Simulation summary

r2SCAN predicts that the Rh-Co compound RhCo6 (space group C2/m) (remark: doubtful: it includes the strain energy of another functional's geometry) has a formation energy of 0.01 eV per atom.

OFR2 gives Au4Ag4Si (gold silver silicide) (space group I4/mmm) (remark: doubtful: it includes the strain energy of another functional's geometry) a formation energy of 0.03 eV per atom.

vdW-DF3-opt1 predicts that Ga2Sb2Se3Te3 (space group P2/m) has a formation energy of -0.21 eV per atom.

HSE06 predicts that potassium hexafluoroaluminate (space group R-3) has a formation energy of -3.30 eV per atom. When K3AlF6 (I41/a) is measured, the formation enthalpy is -3358.1 kJ/mol, or -3.4804 eV/atom.

PBEsol predicts that Mn5Si2Al (space group I4/mmm) has a formation energy of -0.33 eV per atom.

MACE-MPA-0 (machine-learned potential) predicts that UNi2Si2 (uranium nickel silicide) (space group P4/nmm) (remark: not the ground state) has a formation energy of -0.60 eV per atom.

r2SCAN predicts that Hf2Ta7C6 (hafnium tantalum carbide) (space group P1) has a formation energy of -0.82 eV per atom.

PBEsol predicts that ZrTa3C2 (zirconium tantalum carbide) (space group C2/m) has a formation energy of -0.61 eV per atom.

LDA gives NbCu3 (space group Fm-3m) (remark: doubtful: it includes the strain energy of another functional's geometry) a formation energy of 0.10 eV per atom.

MACE-MPA-0 (machine-learned potential) gives BaScTi2O6 (space group P4/mmm) a formation energy of -3.05 eV per atom.

PBEsol predicts that the Cd-Zn-Ga compound CdZn5Ga4 (space group R-3m) has a formation energy of 0.05 eV per atom.

PET-OMat-S (machine-learned potential) gives Np2Rh2Sn (space group P4/mbm) a formation energy of -0.39 eV per atom.

PBEsol gives TiAgGe2 (titanium silver germanide) (space group P4/nmm) a formation energy of -0.30 eV per atom.

PET-OMAD-S (machine-learned potential) predicts that BaScAuSe3 (barium scandium gold selenide) (space group P2_1/m) has a formation energy of -1.41 eV per atom.

HSE06 gives Sr2Ca2Ga3GeN4 (space group Pm) a formation energy of -0.61 eV per atom.

r2SCAN gives CsMnFeCl6 (cesium manganese iron chloride) (space group P312) (remark: not the ground state; doubtful: it includes the strain energy of another functional's geometry) a formation energy of -1.53 eV per atom.